Calculated properties

When RuSc2Zn4(100) (P4/nmm) (16.7 Å thick layer) is calculated with HSE, the work function is 3.97 eV.
We ran TM on C2InSiZr4(11-20) (P-6m2) (8.3 Å thick layer) and found that its work function is 3.01 eV.
We ran rev-vdW-DF2 on Rh3Si(101) (I4/mcm) (6.5 Å thick layer) and found that its work function is 5.24 eV.
We ran rev-vdW-DF2 on tungsten diarsenide(010) (Cmc2_1) (17.6 Å thick layer) and found that its work function is 5.00 eV.
We ran SOGGA on the (100) surface of HfPtPdCu (I-4m2) (7.9 Å film) and found that its work function is 4.50 eV.
When Ge2NiTi(100) (P4/nmm) (3.7 Å thick layer) is calculated with GGA-PBEsol, the work function is 4.56 eV.
We ran r²SCAN on the (110) surface of MgLaYAg (P4mm) (10.6 Å film) and found that its work function is 3.36 eV.
We ran r²SCAN on As2Fe4Sc(100) (P4_2/mnm) (10.4 Å thick layer) (remark: doubtful) and found that its work function is 4.53 eV.
We ran optB86b-vdW+SOC on FeNi3(0001) (P6_3/mmc) (4.0 Å thick layer) and found that its work function is 5.16 eV.
We ran r²SCAN on CuNb2(101) (I4/mcm) (7.6 Å thick layer) and found that its work function is 4.13 eV.
We ran HSEsol+SOC on Al5Ni2Pt2Ru(110) (P4mm) (4.2 Å thick layer) and found that its work function is 4.99 eV.
We ran HSE on a (100) slab of NiPt2W (thickness ≈ 10 Å, indexed as {110} in the underlying tetragonal cell, Co substituted for the outermost Ni) and found that its work function is 5.24 eV.
We ran r²SCAN on Co8Mo(001) (I4/mmm) (5.2 Å thick layer) (remark: doubtful) and found that its work function is 4.42 eV.
When the (101) surface of Y5PtAu4 (P4/mmm) (3.5 Å film) is calculated with HSE12s, the work function is 3.57 eV.
When AlPd4ZnZr2(10-10) (P-3m1) (11.1 Å thick layer) is calculated with vdW-DF3-opt2, the work function is 4.13 eV.
We ran r2SCAN+rVV10 on Al3Ca2Ir2(001) (C2/m) (12.8 Å thick layer) and found that its work function is 3.77 eV.
We ran r2SCAN+rVV10 on As2FeRhSr(100) (I-4m2) (4.0 Å thick layer) and found that its work function is 4.57 eV.
We ran DFT-LDA on the (100) surface of Rh4Zn3Sb (I4/mmm) (4.3 Å film) and found that its work function is 4.65 eV.
We ran WC on CaCu2Ge2Y(11-20) (P-3m1) (8.4 Å thick layer) and found that its work function is 3.62 eV.
We ran HSE on the (11-20) surface of Ti2GaC (R3m) (6.1 Å film) and found that its work function is 2.86 eV.
When the (100) surface of MoNiSi (Pnma) (8.9 Å film) is calculated with HSE, the work function is 4.81 eV.
When the (100) surface of Y2RhNiAl (Imm2) (6.2 Å film) is calculated with r²SCAN, the work function is 3.35 eV.
We ran HISS on Nb4W5(100) (I4/mmm) (9.6 Å thick layer) and found that its work function is 3.78 eV.
We ran MS-PBEl on a 2D sheet of SiTaTe (P4/nmm) (2L) and found that its work function is 4.19 eV.
We ran GGA-PBEsol on the (110) surface of Ru2Co2NiSi10 (C2/m) (9.1 Å film) and found that its work function is 4.91 eV.
We ran HSE on manganese monogermanide(10-10) (P6/mmm) (11.6 Å thick layer) and found that its work function is 4.42 eV.
We ran r²SCAN on the (001) surface of Mg3WN3 (Cmcm) (11.1 Å film) and found that its work function is 3.28 eV.
When the (110) surface of Au3InSb2 (I4/mmm) (11.2 Å film) is calculated with MS-B86bl, the work function is 4.54 eV.
We ran HSE on the (110) surface of Pd2Si (Fm-3m) (12.0 Å film) and found that its work function is 4.82 eV. Experimentally, Pd2Si (P-62m) has a work function of 5.1 eV.
When the (10-10) surface of Ti3Al (P63/mmc) (19.7 Å film) is calculated with MGGAC, the work function is 3.52 eV.
When the (110) surface of MgZrNi2Bi2 (I-42d) (6.6 Å film) is calculated with GGA-PBEsol, the work function is 4.07 eV.
We ran rev-vdW-DF2 on C4Nb2TaW(11-20) (R3m) (6.3 Å thick layer) and found that its work function is 4.45 eV.